crystal & space group & functional & volume [Å³ per atom] \\
\hline
AgAl3 & Pm-3m, cubic & PET-OMAD-S (machine-learned potential) & 16.3 \\